First-principles data

Formula, Symmetry, Case, Functional, Volume [Å³ per atom]
Mo₂P₃F₃, Cmmm, pressure: 1.5 GPa, PBE, 20
LiGaCl4, C2/m, -, MACE-MPA-0+D3(BJ) (machine-learned potential), 21
NbMo₃Se₈, Pmm2, under uniaxial strain of +1.5% in the [001] direction, PBE+D3(BJ), 20
W2Mo5N7, P-6m2, +1% biaxial strain in the (0001) plane, r2SCAN, 10